First-principles data

Compound & Symmetry & Case & Functional & Remark & Result \\
\hline
Nowotny–Juza LiCdP & - & - & PBE+D3 & - & atomic volume 18.4 Å³ per atom \\
ordered Hf$_{0.5}$Zr$_{0.5}$O$_{2}$ & Pc & under biaxial strain of -1.6% in the (001) plane & DFT (r2SCAN) & - & a 4.987 Å; unit-cell edge length b 4.963 Å; unit cell dimension c 5.311 Å; ρ$_{calc}$ 8.432 g/cm3; average nearest-neighbor distance ⟨d$_{NN}$⟩ 2.047 Å; min. Zr–1NN distance 2.021 Å \\
ordered Ga$_{0.25}$Al$_{0.75}$As & Amm2 & uniaxially strained by +3% along [100], zero transverse strain & r2SCAN+D3(BJ)-ATM & - & strain energy per atom 8.885 meV atom⁻¹; σ (uniaxial, tension positive) 4.101 GPa \\
Ca$_{2}$SO & P4/mmm & - & WC & - & computed E$_{g}$ 2.20 eV \\
TiTaNbN$_{3}$ & P3m1 & - & DFT (PBE) & doubtful: it includes the strain energy of another functional's geometry & formation energy -1.16 eV atom⁻¹ \\
CdCuO$_{2}$ & P3m1 & uniaxial strain ε = +0.8% along [0001] & DFT (PBEsol) & - & spin polarization near E$_{F}$ -30.24 %; strain energy per atom 0.316 meV atom⁻¹; σ (uniaxial, tension positive) 0.814 GPa \\
Ba$_{2}$LaTaO$_{6}$ & R-3 & - & GW (G0W0 from PBEsol) & - & computed E$_{g}$ 5.15 eV \\
SnGe$_{2}$Si$_{3}$N$_{8}$ & Pm & pressurized to 10 GPa & DFT (LDA) & - & hole conductivity effective mass (directional harmonic mean) 1.816 mₑ \\
Cd$_{2}$SiMoO$_{7}$ & Cm & - & DFT (PBEsol) & doubtful & electron effective mass 3.68 mₑ \\
CaFe2PAs & I4mm & -3% uniaxial strain along [100], other dimensions held & DFT (LDA) & - & electronic DOS in a window of about ±0.2 eV centered on the Fermi energy 0.504 states/eV per atom; strain energy per atom 11.95 meV atom⁻¹; σ (uniaxial, tension positive) -8.598 GPa \\
Zn$_{3}$TeO$_{6}$ & R3 & biaxially strained by -3.6% in the (0001) plane, cell otherwise fixed & DFT (PBEsol) & doubtful & strain energy per atom 42.57 meV atom⁻¹ \\
TaWN$_{2}$ & P3m1 & uniaxially strained by +2% along [0001], zero transverse strain & DFT (LDA) & - & electronic DOS in a window of about ±0.2 eV centered on the Fermi energy 0.782 states/eV per atom; Fermi-surface average of v$_{F}$ 2.653 10⁵ m/s; strain energy per atom 9.165 meV atom⁻¹; σ (uniaxial, tension positive) 11.60 GPa \\